[PET-OMAD-S (machine-learned potential)] LuTi₂Al₄ (I4/mmm): G_VRH = 53.32 GPa, modulus of elasticity (Hill average) = 133.4 GPa, elastic tensor component C11 = 159.5 GPa, elastic tensor component C12 = 73.00 GPa, elastic tensor component C13 = 59.30 GPa, elastic tensor component C33 = 115.8 GPa
[GGA-PBEsol] K₅H₄Cl (Immm): G_VRH = 10.50 GPa, modulus of elasticity (Hill average) = 25.60 GPa, Poisson's ratio (Voigt–Reuss–Hill average) = 0.219, longitudinal sound velocity v_l (polycrystalline) = 4.261 km/s, speed of sound (shear waves, polycrystal) = 2.555 km/s